- Fe11Si5 in Pm-3m, no. 221, Mn_Fe (next to 3 Fe and 5 Si), 1/22 substitution: r²SCAN (remark: doubtful: it includes the strain energy of another functional's geometry) substitution energy 0.16 eV
- Ti4MnCu in P4/mmm, Zr substituting for Ti (13-fold site), 1 in 16: GGA-PBEsol substitution energy 0.48 eV
- BiLa2O2 in I4/mmm, no. 139, Be_Bi, 1/5 substitution: PET-OMat-S (machine-learned potential) substitution energy 2.83 eV
- Ti2SnN in P63/mmc, As substituting for Sn, 1 in 8: GGA-PBEsol (remark: doubtful) substitution energy -0.18 eV
- Tl2CoGeO6 in R3, no. 146, Pb_Tl (site 2 of 2), 1/8 substitution: HSE (remark: doubtful: it includes the strain energy of another functional's geometry) substitution energy 0.06 eV
- RhZrMg in P4/nmm, no. 129, Ag_Mg, 1/18 substitution: r²SCAN substitution energy 0.52 eV
- ordered Ga0.2Al0.8P0.2As0.8 in P1, no. 1, Si_As (site 4 of 4), 1/12 substitution: r²SCAN (remark: doubtful) substitution energy 2.50 eV
- Zr3S2Te4 in P3m1, no. 156, Bi_Zr (site 2 of 3), 1/12 substitution: rVV10 substitution energy 3.13 eV
- AlB2-type NbB2 in P6/mmm, no. 191, La_Nb, 1/8 substitution: vdW-DF3-opt1 (remark: doubtful: it includes the strain energy of another functional's geometry) substitution energy 3.21 eV
- beta′-MoO3, Mg_Mo (site 1 of 2), 1/8 substitution: HSE (remark: doubtful: it includes the strain energy of another functional's geometry) substitution energy 6.87 eV
- Al6NiRu5 in P4/mmm, no. 123, Fe_Ru (site 3 of 3), 1/20 substitution: AM05 (remark: doubtful: it includes the strain energy of another functional's geometry) substitution energy 0.78 eV
- CsCl-type AlRu, Sc_Ru, 1/16 substitution: GGA-PBEsol substitution energy 0.37 eV